First-principles data

[LDA] AuHgSc (space group Cmcm, no. 63): average DOS within approximately ±0.4 eV of the Fermi level = 0.556 states/eV per atom
[r2SCAN] CoCu3O8Pd4 (space group R-3m, no. 166): average DOS within approximately ±0.4 eV of the Fermi level = 0.425 states/eV per atom, electron spin polarization in an energy window around E_F = -23.90 %, maximum local spin moment = 0.792 μB
[PBEsol] C5Hf2WZr2 (space group R-3m, no. 166), in the unit cell of Zr2WTi2C5: average DOS within approximately ±0.4 eV of the Fermi level = 0.222 states/eV per atom
[r2SCAN] Ir2Bi5O12 (space group C2/m): average DOS within approximately ±0.4 eV of the Fermi level = 0.285 states/eV per atom
[PBEsol] Al3Mo13 (space group Amm2, no. 38): average DOS within approximately ±0.4 eV of the Fermi level = 0.670 states/eV per atom
[HSE06] TaV3O8 (space group R-3): average DOS within approximately ±0.4 eV of the Fermi level = 0.146 states/eV per atom, electron spin polarization in an energy window around E_F = 100 %, maximum local spin moment = 1.229 μB
[PBEsol] Al6Ba5 (space group P-6m2, no. 187): average DOS within approximately ±0.4 eV of the Fermi level = 0.658 states/eV per atom, Voigt–Reuss–Hill shear modulus = 18.19 GPa, E_Hill = 45.45 GPa, C11 = 59.76 GPa, C12 = 10.13 GPa, C13 = 18.10 GPa
[r2SCAN] CHf4O (space group Imma, no. 74): average DOS within approximately ±0.4 eV of the Fermi level = 0.557 states/eV per atom, total energy with respect to the Cmmm structure = 67.60 meV per atom
[HSE06] Fe13Ge3 (space group Pm-3m), +1.5% uniaxial strain along [110]: average DOS within approximately ±0.4 eV of the Fermi level = 0.322 states/eV per atom, electron spin polarization in an energy window around E_F = -27.30 %, maximum local spin moment = 3.072 μB
[SOGGA] C2N5Ti6Zr (space group Cm, no. 8): average DOS within approximately ±0.4 eV of the Fermi level = 0.344 states/eV per atom
[PBEsol] Co4Ga4TaTi3 (space group Pmm2, no. 25): average DOS within approximately ±0.4 eV of the Fermi level = 1.024 states/eV per atom, electron spin polarization in an energy window around E_F = -8.48 %, maximum local spin moment = 0.813 μB
[PBEsol] parkerite-type Bi2Pd3Se2, [001] axis strained uniaxially by +0.75%: average DOS within approximately ±0.4 eV of the Fermi level = 0.342 states/eV per atom, elastic strain energy = 0.124 meV per atom, uniaxial stress σ (positive in tension) = 0.327 GPa